solid Ga2(C10H22N2O2)(Me)4 (C10H22N2O2 has SMILES CC(C)(C)N([O-])CCN([O-])C(C)(C)C), C2/c phase, molecular solid, 2 formula units in each primitive cell | rev-vdW-DF2 | shortest intermolecular Ga-C contact: 3.77 Å
solid Ga2(C4H10N2O2)(Me)4 (C4H10N2O2 has SMILES CN([O-])CCN(C)[O-]), molecular crystal, space group Pbcn, 4 formula units per primitive cell | rev-vdW-DF2 | shortest intermolecular Ga-C contact: 4.24 Å